Computed values

Within r2SCAN on r2SCAN+rVV10 geometries, the reaction Si-O + HF → Si-F + H-O of one molecule with one Si-O bond in amorphous SiO2 of ordinary density, built by bond switching (at one 1.63 Å bond picked as typical, with the attacked Si bonded to 4 O, and the leaving O to 2 Si at an angle of 130° to the bond) (remark: not checked against measurements; the glass is a bond-switching model) is found to have a ΔE(free molecule + empty glass → pre-reaction complex) of -0.36 eV. The reaction Si-N + HF → Si-F + H-N of one molecule with one Si-N bond in amorphous hydrogenated silicon carbonitride (a-SiCN:H) containing 21 at.% hydrogen (Si46N32C26H28 model) (one typical 1.73 Å Si–N bond, bonded neighbours: 2 N and 2 C for the target Si, 3 Si for the outgoing N, whose back-bonds lie at 121° and 122° to the bond) was studied in r2SCAN+rVV10 (remark: not checked against measurements; the glass is a bond-switching model; this glass's gap and easiest reactions may be those of defects), where its ΔE(free molecule + empty glass → pre-reaction complex) equals -0.40 eV. Within PBE0-D3(BJ) on r2SCAN+rVV10 geometries, the reaction Si-C + NH3 → Si-NH2 + H-C of one molecule with one Si-C bond in a-SiBCN containing 8 at.% H (Si28B24N54C8H10 cell) (one typical bond, r = 1.88 Å, θ(Si–C–X) = 77°/99°/115°, nearest neighbors of attacked Si: 3 N and 1 C, of leaving C: 1 B and 3 Si) (remark: not checked against measurements; the glass is a bond-switching model; other bonds change too; this glass's gap and easiest reactions may be those of defects; counted from a lower form of the glass) is found to have a ΔE(free molecule + empty glass → pre-reaction complex) of -0.92 eV. The reaction Si-N + NH3 → Si-NH2 + H-N of one molecule with one Si-N bond in amorphous hydrogenated silicon carbonitride (a-SiCN:H) containing 39 at.% hydrogen (Si36N22C28H54 model) (one 1.77 Å bond picked for low TS energy and forming Si–N–Si angles of 118° and 122°, with 3 N and 1 C on the attacked Si and 3 Si on the leaving N) was studied in r2SCAN+rVV10 (remark: not checked against measurements; the glass is a bond-switching model), where its ΔE(free molecule + empty glass → pre-reaction complex) equals -0.39 eV. The reaction Si-O + HF → Si-F + H-O of one molecule with one Si-O bond in amorphous SiO2 (OH/Si = 1/6, modeled as Si36O75H6) (attack on the Si of an SiO4 unit at one 1.64 Å bond chosen for a low saddle point, leaving O shared by 2 Si with a bridging angle of 120°) was studied in r2SCAN on r2SCAN+rVV10 geometries (remark: not checked against measurements; the glass is a bond-switching model; counted from a lower form of the glass), where its ΔE(free molecule + empty glass → pre-reaction complex) equals -0.40 eV. Within r2SCAN on r2SCAN+rVV10 geometries, the reaction Si-Si + HCl → Si-Cl + H-Si of one molecule with one Si-Si bond in hydrogenated amorphous silicon carbide (SiC:H) with 42% H (modelled as Si40C44H60) (at one 2.49 Å bond picked for a low product, with the attacked Si bonded to 1 H, 2 C and 1 Si, and the leaving Si to 3 C and 1 Si at angles of 98°, 107° and 135° to the bond) (remark: not checked against measurements; the glass is a bond-switching model) is found to have a ΔE(free molecule + empty glass → pre-reaction complex) of 0.60 eV. The reaction Si-O + HCl → Si-Cl + H-O of one molecule with one Si-O bond in organosilicate glass (SiCOH) with 25% of the bridging O atoms replaced by CH2 (Si32C16O48H32 supercell) (one typical bond, r = 1.62 Å, θ(Si–O–Si) = 144°, nearest neighbors of attacked Si: 4 O, of leaving O: 2 Si) was studied in r2SCAN+rVV10 (remark: not checked against measurements; the glass is a bond-switching model), where its ΔE(free molecule + empty glass → pre-reaction complex) equals -0.34 eV. Within rev-vdW-DF2 on r2SCAN+rVV10 geometries, the reaction Si-CH3 + HCl → Si-Cl + CH4 of one molecule with one Si-CH3 bond in amorphous organosilicate dielectric (SiCOH) averaging 0.67 methyl groups per silicon atom (simulated as Si27C18O45H54) (one typical bond, r = 1.84 Å, θ(Si–C–X) = 111°/111°/111°, nearest neighbors of attacked Si: 3 O and 1 C, of leaving C: 3 H and 1 Si) (remark: not checked against measurements; the glass is a bond-switching model) is found to have a ΔE(free molecule + empty glass → pre-reaction complex) of -0.17 eV. The reaction Si-N + HF → Si-F + H-N of one molecule with one Si-N bond in a-SiOCN containing 11 at.% H (Si40O40N18C10H14 cell) (one representative 1.72 Å bond, attacked Si coordinated by 2 O and 2 N, leaving N by 3 Si at 122° and 127° to that bond) was studied in r2SCAN+rVV10 (remark: not checked against measurements; the glass is a bond-switching model), where its ΔE(free molecule + empty glass → pre-reaction complex) equals -0.48 eV. The reaction Si-O + H2 → Si-H + H-O of one molecule with one Si-O bond in amorphous Si2N2O (at one 1.63 Å bond picked for a low transition state, with the attacked Si bonded to 3 O and 1 N, and the leaving O to 2 Si at an angle of 120° to the bond) was studied in PBE0-D3(BJ) on r2SCAN+rVV10 geometries (remark: not checked against measurements; a learned potential made the glass), where its ΔE(free molecule + empty glass → pre-reaction complex) equals -0.14 eV. Within PBE0-D3(BJ) on r2SCAN+rVV10 geometries, the reaction Al-O + NH3 → Al-NH2 + H-O of one molecule with one Al-O bond in amorphous Zr2Al2O7 (at one 1.96 Å bond picked as typical, with the attacked Al bonded to 5 O, and the leaving O to 1 Al and 2 Zr at angles of 102° and 139° to the bond) (remark: not checked against measurements; a learned potential made the glass; other bonds change too; the search is unsure in glasses with a metal) is found to have a ΔE(free molecule + empty glass → pre-reaction complex) of 0.97 eV. Within r2SCAN+rVV10, the reaction Si-CH3 + HCl → Si-Cl + CH4 of one molecule with one Si-CH3 bond in organosilicate glass (SiCOH) with one methyl group to three Si (modelled as Si30C10O55H30) (at one 1.83 Å bond picked as typical, with the attacked Si bonded to 3 O and 1 C, and the leaving C to 3 H and 1 Si at angles of 110°, 110° and 112° to the bond) (remark: not checked against measurements; the glass is a bond-switching model) is found to have a ΔE(free molecule + empty glass → pre-reaction complex) of -0.12 eV. Within r2SCAN+rVV10, the reaction Si-O + HF → Si-F + H-O of one molecule with one Si-O bond in organosilicate glass (SiCOH) with one methyl group to each Si (modelled as Si22C22O33H66) (at one 1.62 Å bond picked as typical, with the attacked Si bonded to 3 O and 1 C, and the leaving O to 2 Si at an angle of 150° to the bond) (remark: not checked against measurements; the glass is a bond-switching model) is found to have a ΔE(free molecule + empty glass → pre-reaction complex) of -0.52 eV. The reaction Si-N + HF → Si-F + H-N of one molecule with one Si-N bond in silicon-rich hydrogenated amorphous silicon nitride (SiN:H) with 13% H (modelled as Si52N56H16) (at one 1.75 Å bond picked as typical, with the attacked Si bonded to 4 N, and the leaving N to 3 Si at angles of 118° and 127° to the bond) was studied in r2SCAN on r2SCAN+rVV10 geometries (remark: not checked against measurements; the glass is a bond-switching model), where its ΔE(free molecule + empty glass → pre-reaction complex) equals -0.47 eV. Within PBE0-D3(BJ) on r2SCAN+rVV10 geometries, the reaction Si-O + NH3 → Si-NH2 + H-O of one molecule with one Si-O bond in phosphosilicate glass with one P to eight Si (modelled as Si32P4O74) (at one 1.62 Å bond picked as typical, with the attacked Si bonded to 4 O, and the leaving O to 2 Si at an angle of 131° to the bond) (remark: not checked against measurements; the glass is a bond-switching model) is found to have a ΔE(free molecule + empty glass → pre-reaction complex) of -0.21 eV. Within rev-vdW-DF2 on r2SCAN+rVV10 geometries, the reaction B-O + H2O → B-OH + H-O of one molecule with one B-O bond in borophosphosilicate glass (Si28B6P4O75, B:P:Si = 3:2:14) (at one B–O–Si linkage of 149° chosen for a low-energy product, scissile bond 1.36 Å, 3 O around the attacked B, 1 B and 1 Si around the leaving O) (remark: not checked against measurements; the glass is a bond-switching model) is found to have a ΔE(free molecule + empty glass → pre-reaction complex) of -0.50 eV. Within PBE0-D3(BJ) on r2SCAN+rVV10 geometries, the reaction Si-O + HF → Si-F + H-O of one molecule with one Si-O bond in amorphous Al2SiO5 (at one 1.63 Å bond picked as typical, with the attacked Si bonded to 4 O, and the leaving O to 2 Si at an angle of 170° to the bond) (remark: not checked against measurements; a learned potential made the glass; other bonds change too; the search is unsure in glasses with a metal) is found to have a ΔE(free molecule + empty glass → pre-reaction complex) of -0.27 eV. The reaction Si-O + HF → Si-F + H-O of one molecule with one Si-O bond in non-crystalline Hf2Si2O5N2 (at one 1.59 Å bond picked as typical, with the attacked Si bonded to 2 O and 2 N, and the leaving O to 1 Si and 1 Hf at an angle of 171° to the bond) was studied in PBE0-D3(BJ) on r2SCAN+rVV10 geometries (remark: not checked against measurements; a learned potential made the glass; other bonds change too; the search is unsure in glasses with a metal), where its ΔE(free molecule + empty glass → pre-reaction complex) equals -0.75 eV. Within PBE0-D3(BJ) on r2SCAN+rVV10 geometries, the reaction Si-O + H2O → Si-OH + H-O of one molecule with one Si-O bond in amorphous Na2Si2O5 (at one 1.67 Å bond picked for a low product, with the attacked Si bonded to 4 O, and the leaving O to 2 Si and 1 Na at angles of 92° and 150° to the bond) (remark: not checked against measurements; a learned potential made the glass; other bonds change too; the search is unsure in glasses with a metal) is found to have a ΔE(free molecule + empty glass → pre-reaction complex) of -0.10 eV. Within rev-vdW-DF2 on r2SCAN+rVV10 geometries, the reaction Si-F + NH3 → Si-NH2 + HF of one molecule with one Si-F bond in amorphous Si36F8O68 representing fluorosilicate glass (SiOF) with 7 at.% F (at one 1.58 Å bond picked for a low transition state, with the attacked Si bonded to F at 1.58, O at 1.60, O at 1.61 and O at 1.62 Å, and the leaving F to Si at 1.58 Å, the 2nd of 2 such) (remark: not checked against measurements; the glass is a bond-switching model) is found to have a ΔE(free molecule + empty glass → pre-reaction complex) of -0.45 eV. The reaction Si-Si + NH3 → Si-NH2 + H-Si of one molecule with one Si-Si bond in a-Si:H with C_H = 10 at.% (simulation cell: H12Si108) (at one 2.49 Å bond selected for its low-energy transition state, attacked Si coordinated to 4 Si, leaving Si to 4 Si at 82°, 111° and 132° to that bond) was studied in r2SCAN+rVV10 (remark: not checked against measurements; a learned potential made the glass; some cells of the glass have a lower form), where its ΔE(free molecule + empty glass → pre-reaction complex) equals 0.03 eV. Within rev-vdW-DF2 on r2SCAN+rVV10 geometries, the reaction Si-N + HF → Si-F + H-N of one molecule with one Si-N bond in non-crystalline Si3N4 (one scissile bond of 1.78 Å selected for a low-lying transition state, with 4 N around the target Si and 3 Si around the leaving N, whose other bonds are at 116° and 125° to it) (remark: not checked against measurements; a learned potential made the glass) is found to have a ΔE(free molecule + empty glass → pre-reaction complex) of 0.25 eV. Within r2SCAN+rVV10, the reaction Si-O + H2O → Si-OH + H-O of one molecule with one Si-O bond in SiOₓ (amorphous, x = 1.75, cell formula Si40O70) (one typical bond, r = 1.62 Å, θ(Si–O–Si) = 125°, nearest neighbors of attacked Si: 4 O, of leaving O: 2 Si) (remark: not checked against measurements; the glass is a bond-switching model) is found to have a ΔE(free molecule + empty glass → pre-reaction complex) of -0.49 eV. Within r2SCAN on r2SCAN+rVV10 geometries, the reaction Se-Se + HF → Se-F + H-Se of one molecule with one Se-Se bond in amorphous GeSe2 (at one 2.31 Å bond picked as typical, with the attacked Se bonded to 1 Se and 1 Ge, and the leaving Se to 1 Se and 1 Ge at an angle of 100° to the bond) (remark: not checked against measurements; a learned potential made the glass) is found to have a ΔE(free molecule + empty glass → pre-reaction complex) of -0.30 eV.